Calculated properties

optB86b-vdW run on GeBi2Te4 (space group R-3m), freestanding sheet, 2L finished: theoretical direct band gap = 0.624 eV; vs observed: bulk GeBi2Te4 (R-3m): optical gap = 0.23 eV (298 K)
HSE06 run on InAl2N3 (10-10) surface (space group P-3m1), 5.2 Å thick layer (remark: doubtful: the k-points may have missed a band edge, or a crossing of bands) finished: ionization potential = 3.96 eV
MACE-MPA-0 (machine-learned potential) run on NiCoHfSi2 (space group C2/m) finished: bulk modulus = 172 GPa
PBEsol+D3(BJ) run on alpha-LiAlO2 (space group R-3m), (11-20) surface, 7.1 Å film finished: conduction band minimum below the vacuum level = 2.45 eV